DFT results

Compound; Theory; Remark; E_m of the Bi–vacancy complex on Rh sites [eV]
Bi diffusion in bulk fcc Rh; RPBE; the same calculation in r2SCAN missed its lab check; 1.82